crystal	symmetry	functional	result
Mg2Cd3ZnS6	P2/m	DFT (r2SCAN)	ρ_calc 4.622 g/cm^3; mean distance to the closest neighbouring atom 2.542 Å; unit-cell parameter a 6.574 Å; b-axis length 3.780 Å; cell parameter along the c axis 9.304 Å; lattice angle β of the conventional cell 90.48 degrees
Na3ClI2	Imm2	DFT (PBEsol)	ρ_calc 2.588 g/cm^3; mean distance to the closest neighbouring atom 2.804 Å; unit-cell parameter a 4.770 Å; b-axis length 14.59 Å; cell parameter along the c axis 6.605 Å; mean distance between the Na site and its first-shell neighbors 2.700 Å
AgAuCdO2	C2/c	DFT (r2SCAN)	ρ_calc 8.351 g/cm^3; mean distance to the closest neighbouring atom 2.069 Å; unit-cell parameter a 8.520 Å; b-axis length 9.458 Å; cell parameter along the c axis 6.075 Å; lattice angle β of the conventional cell 133.1 degrees
Ni3CuAl4	P2/m	DFT (r2SCAN)	ρ_calc 5.927 g/cm^3; mean distance to the closest neighbouring atom 2.467 Å; unit-cell parameter a 4.112 Å; b-axis length 2.835 Å; cell parameter along the c axis 8.472 Å; lattice angle β of the conventional cell 99.59 degrees
In5GaN3Sb3	Pmm2	DFT (r2SCAN)	ρ_calc 6.308 g/cm^3; mean distance to the closest neighbouring atom 2.356 Å; unit-cell parameter a 3.546 Å; b-axis length 4.206 Å; cell parameter along the c axis 18.55 Å; mean distance between the nitrogen site and the 4 closest atoms 2.208 Å
MnCu7	I4/mmm	DFT (PBEsol)	ρ_calc 8.887 g/cm^3; mean distance to the closest neighbouring atom 2.542 Å; unit-cell parameter a 5.108 Å; cell parameter along the c axis 7.157 Å; mean distance between the copper site and the 12 closest atoms 2.546 Å
CdScPdNi	P4/nmm	DFT (r2SCAN)	ρ_calc 8.184 g/cm^3; mean distance to the closest neighbouring atom 2.769 Å
palladium monogermanide (PdGe)	F-43m	DFT (r2SCAN)	ρ_calc 6.864 g/cm^3; mean distance to the closest neighbouring atom 2.414 Å; unit-cell parameter a 5.575 Å; closest interatomic contact involving palladium 2.414 Å